Computed values

r²SCAN+rVV10 with HSE06 band edges gives a film of AlInAs2(112) [zincblende (110)] on WSe2(0001) a valence offset (film less substrate) of -0.121 eV and a conduction offset (film less substrate) of -0.138 eV.

r²SCAN+rVV10 with HSE06 band edges predicts that Fm-3m CaTe(100) on I4/mmm Ca4P2O(001) has a valence offset (film less substrate) of 0.303 eV and a conduction offset (film less substrate) of 0.291 eV.

r²SCAN+rVV10 with HSE06 band edges predicts that a film of BaB2O4(11-20) on PbS(111) has a valence offset (film less substrate) of -3.41 eV and a conduction offset (film less substrate) of 2.87 eV.

r²SCAN+rVV10 with HSE06 band edges gives a film of LaCuO2(01-12) on GaAs(110), lattice match 2 a valence offset (film less substrate) of -1.21 eV and a conduction offset (film less substrate) of 1.30 eV.

r²SCAN+rVV10 with HSE06 band edges predicts that a film of hexagonal BN(0001) on CuGaSe2(110), lattice match 3 has a valence offset (film less substrate) of -1.64 eV and a conduction offset (film less substrate) of 2.51 eV.

r²SCAN+rVV10 with HSE06 band edges gives a film of LuNbO4(110) on BaMg2Bi2(10-11) a valence offset (film less substrate) of -4.81 eV and a conduction offset (film less substrate) of -0.181 eV.

r²SCAN+rVV10 with HSE06 band edges predicts that P-3m1 BaMg2As2(0001) on Pm-3m SrTiO3(100), fit 2 has a valence offset (film less substrate) of 2.80 eV and a conduction offset (film less substrate) of 1.04 eV.

r²SCAN+rVV10 with HSE06 band edges gives a film of SrO(100) on Sr3GeO(010) a valence offset (film less substrate) of -3.40 eV and a conduction offset (film less substrate) of 0.713 eV.

r²SCAN+rVV10 with HSE06 band edges predicts that a film of CuAlSe2(110) on Si(110) has a valence offset (film less substrate) of -0.781 eV and a conduction offset (film less substrate) of 0.413 eV.

r²SCAN+rVV10 with HSE06 band edges predicts that a film of rhombohedral GeTe(11-20) on Gd2O3(110) (remark: 4f levels left out) has a valence offset (film less substrate) of 3.22 eV and a conduction offset (film less substrate) of -1.47 eV.

r²SCAN+rVV10 with HSE06 band edges predicts that Fd-3m Si(100) on Pm-3m CsAu(100) has a valence offset (film less substrate) of 0.417 eV and a conduction offset (film less substrate) of 0.463 eV.

r²SCAN+rVV10 with HSE06 band edges gives a film of Gd2Sn2O7(110) on CaCl2(010) (remark: 4f levels left out) a valence offset (film less substrate) of 0.607 eV and a conduction offset (film less substrate) of -1.88 eV.